Task: estimate the RPA@r²SCAN result for IrIn₂ in P4/mmm.
Answer: formation enthalpy -0.20 eV atom⁻¹

Task: estimate the DFT (LDA) result for MnCo3Ni in Cm (remark: doubtful: it includes the strain energy of another functional's geometry).
Answer: formation enthalpy 0.04 eV atom⁻¹

Q: What does MS2 give for YTeBr in P4/nmm?
A: The formation enthalpy is -1.66 eV atom⁻¹.

Task: estimate the DFT-HSE06 result for Ta₂W₃IrAl₂ in P4mm (remark: doubtful: it includes the strain energy of another functional's geometry).
Answer: formation enthalpy -0.16 eV atom⁻¹

Task: estimate the DFT-HSE06 result for Ir₂Si in P6̄2m (remark: doubtful: it includes the strain energy of another functional's geometry).
Answer: formation enthalpy -0.44 eV atom⁻¹

Q: What does MS-PBEl give for V2WO8 in Cm?
A: The formation enthalpy is -2.11 eV atom⁻¹.

Task: estimate the vdW-DF-C09 result for NbNi₅ in Cmmm (remark: doubtful: it includes the strain energy of another functional's geometry).
Answer: formation enthalpy -0.21 eV atom⁻¹

Q: What does PET-OMat-S (machine-learned potential) give for Ti₂NbSn in Fm3̄m?
A: The formation enthalpy is -0.27 eV atom⁻¹.

Q: What does DFT-HSE06 give for TiV2Si6 in C222 (remark: doubtful: it includes the strain energy of another functional's geometry)?
A: The formation enthalpy is -0.54 eV atom⁻¹.

Q: What does SevenNet-l3i5 (machine-learned potential) give for NaLaHf₂O₆ in R3?
A: The formation enthalpy is -3.28 eV atom⁻¹.

Q: What does PET-OMAD-S (machine-learned potential) give for InAl₃AsSb₃ in R3m?
A: The formation enthalpy is -0.14 eV atom⁻¹.

Task: estimate the DFT-PBEsol result for SrCdSi in I4̄m2.
Answer: formation enthalpy -0.35 eV atom⁻¹

Task: estimate the DFT-PBEsol result for Co3RhSi8 in Pm-3m.
Answer: formation enthalpy -0.57 eV atom⁻¹

Task: estimate the DFT-r2SCAN result for Co₄Al₃Ge in P4/mmm.
Answer: formation enthalpy -0.40 eV atom⁻¹

Q: What does DFT-HSE06 give for KAlGe in P6̄m2 (remark: doubtful: it includes the strain energy of another functional's geometry)?
A: The formation enthalpy is -0.17 eV atom⁻¹.

Task: estimate the r²SCAN+D3(BJ)-ATM result for Li₄H₂O₂BrCl in Pm (remark: doubtful: it includes the strain energy of another functional's geometry).
Answer: formation enthalpy -1.77 eV atom⁻¹